Computed values

Li5Mg3 in Cmmm by LDA (remark: doubtful: the cell and its end members may not have kept one structure) -> ΔH_mix from the P63/mmc end members Mg and Li -53.52 meV per atom